{"compound": "the reaction W(CH3)2* → W(CH3)* + CH3* on W(110)", "method": "harmonic transition-state theory on RPBE//rev-vdW-DF2", "log₁₀ of the forward rate constant kf (s⁻¹) at 200 °C": 4.5, "log₁₀ of the forward rate constant kf (s⁻¹) at 300 °C": 6.0, "log₁₀ of the forward rate constant kf (s⁻¹) at 400 °C": 7.0, "common logarithm of the rate constant of the back reaction in s⁻¹ per site, at 300 °C and unit coverages": 5.5}
{"compound": "beryllium–carbon neutral-atom pair in isolation", "system": "state: lowest found, energy reference: free atoms", "method": "scalar-relativistic r2SCAN", "remark": "not checked against measurements", "interaction potential at an internuclear distance of 1.2 Å [eV]": 0.929, "interaction potential at an internuclear distance of 1.3 Å [eV]": -0.901, "interaction potential at an internuclear distance of 1.4 Å [eV]": -1.968}
{"compound": "third intermediate in the aqueous cleavage of the Si-N bond of Si(OH)2-NH in the ring Si(OH)2NH(SiH2NH)2 (a cluster model of silicon nitride) by H3PO4", "system": "3 further explicit waters, etchant at 1 mol/L, associative path; at this point: adduct", "method": "B3LYP-D4/C-PCM", "silicon–nitrogen separation along the bond to the leaving group [Å]": 2.035}
{"compound": "P42/nmc tetragonal HfO2, Nd on 6.25% of cation sites, compensating O vacancies on 1.56% of O sites", "system": "on a (111) polar-phase template at -2% epitaxial strain, in its own energetically favored orientation, one Hf30Nd2O63 quasirandom configuration", "method": "r2SCAN+rVV10", "remark": "the tetragonal cell is distorted, and is tetragonal only on average", "mean Bader charge on Nd atoms [e]": 2.21, "mean Bader charge on Hf atoms [e]": 2.73, "mean Bader charge on O atoms [e]": -1.37}
{"compound": "unsupported (110) nanosheet comprising 8 cationic layers of m-Hf0.5Zr0.5O2 (P21/c)", "system": "clean (2×1) slab, Hf planes alternating with Zr planes", "method": "r2SCAN+rVV10", "remark": "not checked against measurements", "ECN of cation layer 1 from the higher-vacuum-level face": 5.3, "ECN of cation layer 2 from the higher-vacuum-level face": 6.5, "ECN of cation layer 3 from the higher-vacuum-level face": 6.7, "ECN of cation layer 4 from the higher-vacuum-level face": 6.7, "ECN of cation layer 5 from the higher-vacuum-level face": 6.7, "ECN of cation layer 6 from the higher-vacuum-level face": 6.7}
{"compound": "gas-phase reaction LaCl2(OiPr) → LaCl2 + OiPr", "method": "a collision-limit estimate on r2SCAN-D4//PBE0-D3(BJ)", "remark": "not checked against measurements", "upper limit of log10 k∞ (k∞ in s⁻¹) at 200 °C": -34.1, "upper limit of log10 k∞ (k∞ in s⁻¹) at 300 °C": -24.9, "upper limit of log10 k∞ (k∞ in s⁻¹) at 400 °C": -18.4}
{"compound": "dissociation of gaseous B(O)H⁺ into BH and O⁺", "method": "ωB97M-V//ωB97X-D3(BJ)", "remark": "not checked against measurements; unsure, as CCSD(T) disagrees", "dissociation energy (T = 0 K) [eV]": 10.26}
{"compound": "silicon–manganese neutral-atom pair in isolation", "system": "energies in the center-of-mass system, collision at zero impact parameter, lowest state found", "method": "scalar-relativistic CCSD(T)", "remark": "not checked against measurements", "internuclear separation at closest approach for E = 3000 eV [Å]": 0.2945}
{"compound": "dissociation of adsorbed Al(CH3) into Al* and CH3* on Al/Ni-terminated NiAl(110)", "method": "rev-vdW-DF2", "remark": "this method puts whole depositions too far uphill", "ΔEr (each adsorbed species calculated separately) [eV]": 1.26}
{"compound": "bromine transfer from adsorbed SiBr3N(CH3)2 to the Si-terminated TiSi(210) surface (b < c < a setting) to form adsorbed SiBr2N(CH3)2", "method": "r2SCAN+rVV10//rev-vdW-DF2", "remark": "not checked against measurements", "ΔEr (each adsorbed species calculated separately) [eV]": -1.52}
{"compound": "gaseous Ni(OH)(Me-amd)", "system": "name: (N,N'-dimethylacetamidinato)(hydroxo)nickel", "method": "B2GP-PLYP-D3(BJ)//ωB97X-D3(BJ)", "remark": "not checked against measurements", "vertical ionization potential [eV]": 7.88}
{"compound": "amorphous InGaZnO_x (In/Ga/Zn molar ratio 3/1/2)", "system": "Zn atom (bonded to 4 O; to 5 O without the defect; 2.69 Å from the defect) at interstitial H (charge -1; as a hydroxyl; nearest metals Zn at 2.3 Å, Ga at 2.4 Å, Zn at 2.7 Å, In at 2.8 Å and Ga at 2.8 Å)", "method": "LAK on r2SCAN geometries", "remark": "such values missed their lab check; a learned potential made the glass; it may ionize in a larger cell; metals trap two of the electrons, and in HSE06 such forms are almost never as stable as charge +1; includes a lasting rearrangement of the glass", "⁶⁷Zn quadrupole coupling constant (C_Q) [MHz]": 20.1}